Calculated properties

* amorphous SiO2 surface with 4.1 OH groups per square nanometer, reaction O-H* + GaMe3 → O-GaMe2* + CH4 (first ligand exchange), slab area 1.45 nm² per cell: r²SCAN+rVV10 (remark: one patch of a glass that a learned potential made) final length of the Ga-O bond formed in the reaction 1.98 Å